DFT results

Q: What does PBEsol give for the (10-11) surface of ScCo6Ge6 (P6/mmm) (11.3 Å film)?
A: The N(E) within ~0.2 eV of E_F is 0.720 states/eV per atom.

Q: What does HSE12s+SOC give for a (100) slab of ZrMo4 (roughly 7 Å in thickness, a {210} face of the cubic parent, outermost molybdenum substituted with tungsten)?
A: The N(E) within ~0.2 eV of E_F is 0.696 states/eV per atom.

Task: estimate the r2SCAN+rVV10 result for a FePt3Ga(100) slab (C2/c, monoclinic) (8.7 Å thick).
Answer: N(E) within ~0.2 eV of E_F 0.532 states/eV per atom, spin polarisation near the Fermi level -18.96 % and largest local spin magnetic moment μ_spin 3.534 μ_B

Task: estimate the r2SCAN+D3(BJ)-ATM result for the (100) surface of YZn2Ga2 (I4/mmm) (6.1 Å film) (remark: doubtful).
Answer: N(E) within ~0.2 eV of E_F 0.477 states/eV per atom

Q: What does HISS give for LaRhAsF (P4/nmm, tetragonal) (remark: doubtful: the average over energy may be far from the value at the Fermi level itself, and can even change the other way)?
A: The N(E) within ~0.2 eV of E_F is 0.172 states/eV per atom.

Q: What does PBEsol give for a (11-20) slab of LaCrAs2 (~8 Å thick, indexed on the ordered crystal's axes, outermost La replaced by Sm)?
A: The N(E) within ~0.2 eV of E_F is 1.485 states/eV per atom, the spin polarisation near the Fermi level is 78.69 % and the largest local spin magnetic moment μ_spin is 5.652 μ_B.

Task: estimate the r2SCAN result for the (110) surface of Ta8Au (I4/mmm) (6.8 Å film).
Answer: N(E) within ~0.2 eV of E_F 1.160 states/eV per atom

Task: estimate the r2SCAN+SOC result for a SrMg4Ga2(100) slab (Cmmm, orthorhombic) (9.0 Å thick) (remark: doubtful).
Answer: N(E) within ~0.2 eV of E_F 0.443 states/eV per atom